First-principles data

Task: estimate the EV93 result for tetragonal Rh4Zn2SnSi (No. 123).
Answer: average DOS within approximately ±0.4 eV of the Fermi level 0.323 states/eV per atom

Task: estimate the PBEsol result for a bromine-for-nitrogen substitution in WC-type MoN (No. 187) (with 3.7% bromine).
Answer: average DOS within approximately ±0.4 eV of the Fermi level 0.572 states/eV per atom

Q: What does OFR2 give for a cadmium-for-scandium substitution in NiAs-type ScTe (1 out of 24)?
A: The average DOS within approximately ±0.4 eV of the Fermi level is 0.759 states/eV per atom.

Task: estimate the r²SCAN result for a mercury-for-gold substitution in tetragonal LaAuGa2Al4 (No. 123) (with 12.5% mercury) (remark: doubtful).
Answer: average DOS within approximately ±0.4 eV of the Fermi level 0.280 states/eV per atom

Task: estimate the PBEsol result for NbRuN (P4/nmm).
Answer: average DOS within approximately ±0.4 eV of the Fermi level 0.680 states/eV per atom, VRH shear modulus G 156.6 GPa, modulus of elasticity (Hill average) 401.6 GPa, single-crystal elastic constant C11 513.0 GPa, single-crystal elastic constant C12 272.9 GPa and single-crystal elastic constant C13 191.7 GPa

Task: estimate the r²SCAN result for orthorhombic Zr8CrFe2Pt (No. 21).
Answer: average DOS within approximately ±0.4 eV of the Fermi level 1.056 states/eV per atom and spin polarization near E_F -3.92 %

Task: estimate the LDA result for a germanium-for-antimony substitution (8-fold site) in tetragonal CuZr2Sb3 (No. 115) (1 out of 12).
Answer: average DOS within approximately ±0.4 eV of the Fermi level 0.559 states/eV per atom

Task: estimate the HSE06 result for orthorhombic Ta7Mo (No. 47).
Answer: average DOS within approximately ±0.4 eV of the Fermi level 0.924 states/eV per atom

Q: What does r²SCAN+SOC give for a platinum-for-copper substitution in tetragonal La2CoCuC (No. 123) (1 out of 6)?
A: The average DOS within approximately ±0.4 eV of the Fermi level is 0.541 states/eV per atom.

Task: estimate the LAK result for rhombohedral CaHf3N (No. 166).
Answer: average DOS within approximately ±0.4 eV of the Fermi level 0.792 states/eV per atom

Task: estimate the rMS-RPBEl result for cubic V4Mn3Mo (No. 229) (remark: doubtful).
Answer: average DOS within approximately ±0.4 eV of the Fermi level 0.545 states/eV per atom, spin polarization near E_F -16.89 % and maximum local spin moment 2.240 μB

Task: estimate the PBEsol result for neutral arsenic on the selenium site in tetragonal Sc2AsSe (No. 123) (32-atom supercell).
Answer: average DOS within approximately ±0.4 eV of the Fermi level 0.353 states/eV per atom

Q: What does HSE06 give for hexagonal YbPdPb (No. 189)?
A: The average DOS within approximately ±0.4 eV of the Fermi level is 0.438 states/eV per atom.

Q: What does HSE06 give for neutral interstitial zinc in tetragonal MgLa2Pt3Zn4 (No. 115) (30-atom supercell)?
A: The average DOS within approximately ±0.4 eV of the Fermi level is 0.422 states/eV per atom.

Q: What does HSE06 give for a cadmium-for-tungsten substitution in α-WP2 (1 out of 12)?
A: The average DOS within approximately ±0.4 eV of the Fermi level is 0.214 states/eV per atom.

Q: What does HISS give for L12 FePd3?
A: The average DOS within approximately ±0.4 eV of the Fermi level is 0.357 states/eV per atom, the spin polarization near E_F is -30.45 % and the maximum local spin moment is 3.892 μB.
In the lab, FePd3 (Pm-3m) shows an ordered moment of 3 μB (Cu3Au (L1_2) type, ordered, for Fe, extrapolated to 0 K, neutron diffraction and magnetization).

Task: estimate the PBEsol+SOC result for trigonal WTi2S6 (No. 162).
Answer: average DOS within approximately ±0.4 eV of the Fermi level 0.555 states/eV per atom, maximum local spin moment 0.580 μB and maximum absolute site-resolved orbital moment m_orb 0.048 μB

Task: estimate the LDA result for trigonal Nb2Sn2S7Se (No. 156).
Answer: average DOS within approximately ±0.4 eV of the Fermi level 0.342 states/eV per atom

Q: What does r²SCAN+D3(BJ) give for monoclinic Pt4S2Se3Te3 (No. 6)?
A: The average DOS within approximately ±0.4 eV of the Fermi level is 0.262 states/eV per atom.

Q: What does vdW-DF3-opt1 give for V2CS2 (R-3m)?
A: The average DOS within approximately ±0.4 eV of the Fermi level is 0.379 states/eV per atom.

Q: What does r²SCAN give for a lithium-for-platinum substitution in fluorite-type PtAl2 (1 out of 16)?
A: The average DOS within approximately ±0.4 eV of the Fermi level is 0.357 states/eV per atom.

Task: estimate the PBEsol result for an arsenic-for-nitrogen substitution (site 3 of 5) in trigonal InGa5N5Sb (No. 156) (1 out of 15).
Answer: average DOS within approximately ±0.4 eV of the Fermi level 0.118 states/eV per atom

Task: estimate the GAM result for an yttrium-for-scandium substitution in cubic Sc2IrAl (No. 225) (1 out of 16).
Answer: average DOS within approximately ±0.4 eV of the Fermi level 0.495 states/eV per atom

Task: estimate the PBEsol result for Cr substituting for Al in Mn2AlB2 MAB phase (Cmmm) (1 in 5).
Answer: average DOS within approximately ±0.4 eV of the Fermi level 0.681 states/eV per atom, spin polarization near E_F 26.54 %, total spin moment m_s of the cell 6.943 μB and maximum local spin moment 1.809 μB

Task: estimate the HSE06 result for neutral rhodium on the sulfur site (site 2 of 4) in kingstonite (Rh3S4) (No. 12) (42-atom supercell).
Answer: average DOS within approximately ±0.4 eV of the Fermi level 0.194 states/eV per atom

Task: estimate the HSE06 result for neutral silicon on the nickel site in orthorhombic Hf2NiSi3 (No. 69) (36-atom supercell).
Answer: average DOS within approximately ±0.4 eV of the Fermi level 0.256 states/eV per atom

Q: What does HSE06 give for Be substituting for Fe in FeSi2 (P4/mmm) (1 in 8)?
A: The average DOS within approximately ±0.4 eV of the Fermi level is 0.233 states/eV per atom.

Q: What does TM give for hexagonal ZrTiCSe (No. 186)?
A: The average DOS within approximately ±0.4 eV of the Fermi level is 0.288 states/eV per atom.

Q: What does WC give for Au substituting for Pd in Pd2NiZn (Fm-3m) (1 in 16)?
A: The average DOS within approximately ±0.4 eV of the Fermi level is 1.259 states/eV per atom, the spin polarization near E_F is -48.06 %, the total spin moment m_s of the cell is 4.182 μB and the maximum local spin moment is 0.502 μB.

Task: estimate the optB86b-vdW result for ZrSnSe4 (P-1).
Answer: average DOS within approximately ±0.4 eV of the Fermi level 0.318 states/eV per atom

Task: estimate the HSE06 result for a strontium-for-ruthenium substitution in pyrite-type RuO2 (1 out of 8).
Answer: average DOS within approximately ±0.4 eV of the Fermi level 0.329 states/eV per atom

Q: What does r²SCAN+rVV10 give for a phosphorus-for-nitrogen substitution (site 3 of 3) in hexagonal Nb2W5C2N5 (No. 187) (with 6.67% phosphorus)?
A: The average DOS within approximately ±0.4 eV of the Fermi level is 0.321 states/eV per atom.